Computed values

HSE06 gives InBiSe<sub>2</sub> (indium bismuth selenide) (space group #160) (+1% uniaxial strain parallel to [1-100]) a theoretical lowest direct band-gap energy E<sub>dir</sub> of 0.609 eV and a hole effective mass (harmonic mean over directions) of 0.250 m_0.